Calculated properties

| Formula | Symmetry | Method | Result |
|---|---|---|---|
| In₂NRh₆ | Fm-3m, cubic | r2SCAN | unscreened plasma energy of the conduction electrons 4.03 eV; ħω of the lowest plasmon 21.01 eV; LSPR quality factor −ε′/ε″ (λ = 633 nm) 0.32; solar absorptance at zero transmittance 39 %; visible light transmittance of a 10 nm film 24 %; mean interband ε″ (800–2500 nm) 45 |
| Au₂OSr₄ | I4/mmm, tetragonal | r2SCAN | unscreened plasma energy of the conduction electrons 2.97 eV; lowest bare plasma energy over all polarisations 2.02 eV; ħω of the lowest plasmon 2.92 eV; transparency window width above the plasmon energy 0.23 eV; LSPR quality factor −ε′/ε″ (λ = 633 nm) 1.0; solar absorptance at zero transmittance 43 % |
| As₈Ni₁₁ | P4₁2₁2, tetragonal | r2SCAN | unscreened plasma energy of the conduction electrons 1.90 eV; lowest bare plasma energy over all polarisations 1.09 eV; ħω of the lowest plasmon 20.14 eV; LSPR quality factor −ε′/ε″ (λ = 633 nm) 0.24; solar absorptance at zero transmittance 40 %; visible light transmittance of a 10 nm film 27 % |
| AlAuPdZn | P4mm, tetragonal | r2SCAN | unscreened plasma energy of the conduction electrons 8.41 eV; lowest bare plasma energy over all polarisations 8.26 eV; ħω of the lowest plasmon 16.08 eV; LSPR quality factor −ε′/ε″ (λ = 633 nm) 2.1; solar absorptance at zero transmittance 23 %; visible light transmittance of a 10 nm film 50 % |
| Ca₂GePt₄Sb₃ | P-4m2, tetragonal | r2SCAN | unscreened plasma energy of the conduction electrons 4.61 eV; lowest bare plasma energy over all polarisations 3.74 eV; ħω of the lowest plasmon 13.86 eV; LSPR quality factor −ε′/ε″ (λ = 633 nm) 0.42; solar absorptance at zero transmittance 41 %; visible light transmittance of a 10 nm film 40 % |
| LaZn | Cmcm, orthorhombic | r2SCAN | unscreened plasma energy of the conduction electrons 3.48 eV; lowest bare plasma energy over all polarisations 2.60 eV; ħω of the lowest plasmon 11.75 eV; LSPR quality factor −ε′/ε″ (λ = 633 nm) 0.59; solar absorptance at zero transmittance 35 %; visible light transmittance of a 10 nm film 26 % |
| Ag₂BaZn₃ | P6/mmm, hexagonal | r2SCAN | unscreened plasma energy of the conduction electrons 5.56 eV; lowest bare plasma energy over all polarisations 4.82 eV; ħω of the lowest plasmon 9.32 eV; LSPR quality factor −ε′/ε″ (λ = 633 nm) 0.93; solar absorptance at zero transmittance 26 %; visible light transmittance of a 10 nm film 29 % |
| Ge₂Ni₂ScSi | I4/mmm, tetragonal | r2SCAN | unscreened plasma energy of the conduction electrons 4.48 eV; lowest bare plasma energy over all polarisations 3.74 eV; ħω of the lowest plasmon 17.44 eV; solar absorptance at zero transmittance 43 %; visible light transmittance of a 10 nm film 24 %; width of the photon-energy range with hyperbolic dispersion 0.00 eV |
| Al₂AuIr₂MnTi₂ | P-4m2, tetragonal | r2SCAN | unscreened plasma energy of the conduction electrons 3.34 eV; ħω of the lowest plasmon 18.91 eV; solar absorptance at zero transmittance 49 %; visible light transmittance of a 10 nm film 17 %; width of the photon-energy range with hyperbolic dispersion 0.00 eV; mean interband ε″ (800–2500 nm) 24 |
| D022-MgAl3 | I4/mmm | r2SCAN | unscreened plasma energy of the conduction electrons 10.04 eV; lowest bare plasma energy over all polarisations 9.92 eV; ħω of the lowest plasmon 14.70 eV; LSPR quality factor −ε′/ε″ (λ = 633 nm) 1.1; solar absorptance at zero transmittance 13 %; visible light transmittance of a 10 nm film 8 % |
| Ca₃N₂Sn₃Sr₄ | Cmmm, orthorhombic | r2SCAN | unscreened plasma energy of the conduction electrons 1.55 eV; lowest bare plasma energy over all polarisations 0.58 eV; ħω of the lowest plasmon 7.34 eV; solar absorptance at zero transmittance 62 %; visible light transmittance of a 10 nm film 37 %; width of the photon-energy range with hyperbolic dispersion 0.00 eV |
| IrNb₃S₈ | C2/m, monoclinic | r2SCAN+rVV10 | unscreened plasma energy of the conduction electrons 2.55 eV; lowest bare plasma energy over all polarisations 1.08 eV; ħω of the lowest plasmon 21.58 eV; solar absorptance at zero transmittance 63 %; visible light transmittance of a 10 nm film 49 %; width of the photon-energy range with hyperbolic dispersion 0.00 eV |
| In₂La₃Pd₂RhSn | Amm2, orthorhombic | r2SCAN | unscreened plasma energy of the conduction electrons 3.08 eV; lowest bare plasma energy over all polarisations 3.00 eV; ħω of the lowest plasmon 12.37 eV; solar absorptance at zero transmittance 46 %; visible light transmittance of a 10 nm film 28 %; width of the photon-energy range with hyperbolic dispersion 0.00 eV |
| CaIrP₂Ru | P3₂21, trigonal | r2SCAN | unscreened plasma energy of the conduction electrons 1.92 eV; lowest bare plasma energy over all polarisations 1.45 eV; ħω of the lowest plasmon 19.42 eV; solar absorptance at zero transmittance 53 %; visible light transmittance of a 10 nm film 24 %; width of the photon-energy range with hyperbolic dispersion 0.00 eV |
| NbZn₅ | Cmmm, orthorhombic | r2SCAN | unscreened plasma energy of the conduction electrons 4.67 eV; lowest bare plasma energy over all polarisations 4.03 eV; ħω of the lowest plasmon 14.30 eV; solar absorptance at zero transmittance 48 %; visible light transmittance of a 10 nm film 23 %; width of the photon-energy range with hyperbolic dispersion 0.00 eV |
| CaLi₂Mg₁₀ | Fmmm, orthorhombic | r2SCAN | unscreened plasma energy of the conduction electrons 5.06 eV; lowest bare plasma energy over all polarisations 4.77 eV; ħω of the lowest plasmon 10.28 eV; LSPR quality factor −ε′/ε″ (λ = 633 nm) 1.7; solar absorptance at zero transmittance 17 %; visible light transmittance of a 10 nm film 29 % |
| In₄IrPdSc₂ | Amm2, orthorhombic | r2SCAN | unscreened plasma energy of the conduction electrons 3.81 eV; lowest bare plasma energy over all polarisations 3.33 eV; ħω of the lowest plasmon 12.66 eV; LSPR quality factor −ε′/ε″ (λ = 633 nm) 0.09; solar absorptance at zero transmittance 43 %; visible light transmittance of a 10 nm film 26 % |
| AgCu₂P₂Y | P-3m1, trigonal | r2SCAN | unscreened plasma energy of the conduction electrons 2.40 eV; lowest bare plasma energy over all polarisations 2.20 eV; ħω of the lowest plasmon 0.57 eV; transparency window width above the plasmon energy 0.09 eV; solar absorptance at zero transmittance 56 %; visible light transmittance of a 10 nm film 32 % |
| AmCuSe₂ | P3m1, trigonal | r2SCAN | unscreened plasma energy of the conduction electrons 2.58 eV; lowest bare plasma energy over all polarisations 1.93 eV; ħω of the lowest plasmon 15.38 eV; solar absorptance at zero transmittance 72 %; visible light transmittance of a 10 nm film 70 %; width of the photon-energy range with hyperbolic dispersion 0.00 eV |
| AlMg₆O₈ | Fm-3m, cubic | r2SCAN | unscreened plasma energy of the conduction electrons 1.45 eV; ħω of the lowest plasmon 1.62 eV; transparency window width above the plasmon energy 7.23 eV; solar absorptance at zero transmittance 74 %; visible light transmittance of a 10 nm film 96 %; mean interband ε″ (800–2500 nm) 4.7 |
| BiCoSe₂ | R-3m, rhombohedral | r2SCAN | unscreened plasma energy of the conduction electrons 4.71 eV; lowest bare plasma energy over all polarisations 1.46 eV; ħω of the lowest plasmon 18.96 eV; onset of interband transitions 0.38 eV; solar absorptance at zero transmittance 43 %; visible light transmittance of a 10 nm film 23 % |
| Y2PdSi | Amm2 | r2SCAN | unscreened plasma energy of the conduction electrons 2.61 eV; lowest bare plasma energy over all polarisations 1.48 eV; ħω of the lowest plasmon 13.88 eV; solar absorptance at zero transmittance 47 %; visible light transmittance of a 10 nm film 28 %; width of the photon-energy range with hyperbolic dispersion 0.00 eV |
| CuLa₂Pd₂ | C2/m, monoclinic | r2SCAN | unscreened plasma energy of the conduction electrons 2.99 eV; lowest bare plasma energy over all polarisations 2.29 eV; ħω of the lowest plasmon 10.10 eV; LSPR quality factor −ε′/ε″ (λ = 633 nm) 0.15; solar absorptance at zero transmittance 43 %; visible light transmittance of a 10 nm film 34 % |
| CoSc₂ | I4/mcm, tetragonal | r2SCAN | unscreened plasma energy of the conduction electrons 2.42 eV; lowest bare plasma energy over all polarisations 1.61 eV; ħω of the lowest plasmon 14.43 eV; LSPR quality factor −ε′/ε″ (λ = 633 nm) 0.02; solar absorptance at zero transmittance 44 %; visible light transmittance of a 10 nm film 24 % |
| AuNScY₂ | P4/mmm, tetragonal | r2SCAN | unscreened plasma energy of the conduction electrons 2.69 eV; lowest bare plasma energy over all polarisations 1.83 eV; ħω of the lowest plasmon 12.58 eV; solar absorptance at zero transmittance 55 %; visible light transmittance of a 10 nm film 31 %; width of the photon-energy range with hyperbolic dispersion 0.00 eV |
| Al₃Cu₄La₂Zn | P-4m2, tetragonal | r2SCAN | unscreened plasma energy of the conduction electrons 4.32 eV; lowest bare plasma energy over all polarisations 3.67 eV; ħω of the lowest plasmon 12.87 eV; LSPR quality factor −ε′/ε″ (λ = 633 nm) 0.61; solar absorptance at zero transmittance 35 %; visible light transmittance of a 10 nm film 34 % |
| AgTi₂Zn₃ | P4/mmm, tetragonal | r2SCAN | unscreened plasma energy of the conduction electrons 4.39 eV; lowest bare plasma energy over all polarisations 3.03 eV; ħω of the lowest plasmon 13.79 eV; LSPR quality factor −ε′/ε″ (λ = 633 nm) 0.27; solar absorptance at zero transmittance 41 %; visible light transmittance of a 10 nm film 28 % |
| B₆IrY₂ | Pbam, orthorhombic | r2SCAN | unscreened plasma energy of the conduction electrons 2.51 eV; lowest bare plasma energy over all polarisations 1.97 eV; ħω of the lowest plasmon 19.95 eV; solar absorptance at zero transmittance 55 %; visible light transmittance of a 10 nm film 30 %; width of the photon-energy range with hyperbolic dispersion 0.00 eV |
| AgOSc₃ | Pm-3m, cubic | r2SCAN | unscreened plasma energy of the conduction electrons 1.79 eV; ħω of the lowest plasmon 7.33 eV; solar absorptance at zero transmittance 51 %; visible light transmittance of a 10 nm film 25 %; mean interband ε″ (800–2500 nm) 23 |
| CuPd₄Sb₂Sr | R-3m, rhombohedral | r2SCAN | unscreened plasma energy of the conduction electrons 4.67 eV; lowest bare plasma energy over all polarisations 2.47 eV; ħω of the lowest plasmon 12.16 eV; solar absorptance at zero transmittance 41 %; visible light transmittance of a 10 nm film 30 %; width of the photon-energy range with hyperbolic dispersion 0.06 eV |
| Hf₂Ir₃NiSi₄ | P-4m2, tetragonal | r2SCAN | unscreened plasma energy of the conduction electrons 3.80 eV; lowest bare plasma energy over all polarisations 3.25 eV; ħω of the lowest plasmon 21.75 eV; solar absorptance at zero transmittance 46 %; visible light transmittance of a 10 nm film 29 %; width of the photon-energy range with hyperbolic dispersion 0.00 eV |
| NZr₂ | I4₁/amd, tetragonal | r2SCAN | unscreened plasma energy of the conduction electrons 3.26 eV; ħω of the lowest plasmon 16.99 eV; LSPR quality factor −ε′/ε″ (λ = 633 nm) 0.09; solar absorptance at zero transmittance 44 %; visible light transmittance of a 10 nm film 26 %; width of the photon-energy range with hyperbolic dispersion 0.00 eV |